## Ti5Sb (Cmmm), (010) surface, 13.0 Å film
DFT-LDA results
density of states within about 0.2 eV of the Fermi energy: 1.662 states/eV per atom

## Ta3B2 (P4/mbm), S substituting for B, 1 in 12
HSE06 hybrid DFT results
density of states within about 0.4 eV of the Fermi energy: 0.195 states/eV per atom

## SiAsS (P-1), two-dimensional (2D) nanosheet, 4 layers
revTPSS results
remark: doubtful: the cell may not be fully relaxed
ionisation energy: 5.3 eV

## nickel(II) telluride (NiTe) (R3m), two-dimensional (2D) nanosheet, 2 layers
HSE06+D3(BJ) results
computed E_gap: 0.0 eV

## rock-salt cerium monoxide, (001) facet, 7.4 Å film
HSE06 hybrid DFT results
density of states within about 0.2 eV of the Fermi energy: 0.750 states/eV per atom

## Zn3Au3Ca (P63/m), (0001) facet, 10.5 Å film
DFT (PBEsol) results
surface energy per unit area: 1.0 J/m2

## LiRbSe (P4/nmm)
DFT-LDA results
computed E_gap: 2.2 eV

## ordered SnS0.5Se1.5 (Pmn21)
r2SCAN+D3(BJ) results
computed width of the largest electronic gap close to EF: 0.891 eV
computed energy gap between occupied and unoccupied states: 0.891 eV

## AlPt7 (Fm-3m), V_Pt^0 center (next to 12 Pt), 32-atom cell, Al-rich
rSCAN results
remark: doubtful: it includes the strain energy of another functional's geometry
energy of formation: 0.8 eV

## Cs2GeF2Cl4 (I4/mmm), (100) facet, 10.5 Å film
HSE06 hybrid DFT results
CBM depth below vacuum: 3.0 eV

## InSbO3 (R3m), (11-20) facet, 11.9 Å film
HSE06 hybrid DFT results
remark: doubtful: the cells may differ in a second way, such as a distortion that only some of them made, so their differences needn't come from the stated change
computed E_gap: 4.0 eV

## NpAu2Si2 (I4/mmm)
HSE06 hybrid DFT results
net magnetic moment μ: 0.8 μB per atom

## ordered In0.75Ga0.25P0.25As0.75 (P1), C_As center (next to 4 In), 1 in 12
PET-MAD-S 1.6+D3(BJ) (machine-learned potential) results
substitution energy E_sub: 2.7 eV

## ScAuSnS2Se (Cmcm), (010) surface, 21.0 Å film
r2SCAN+SOC results
CBM depth below vacuum: 4.0 eV

## Bi2GeO5 (Cmc21)
GW (G0W0 from HSE06) results
computed E_gap: 4.1 eV
observed: Bi2GeO5 (orthorhombic, Cmc21): optical gap 3.35 eV (powder, nanostructure, from absorption edge near 370 nm, nanosheet microflowers, UV-vis diffuse reflectance)

## Al2GaPdLa (Imm2), (100) facet, 8.6 Å film
optB88-vdW results
work function: 3.9 eV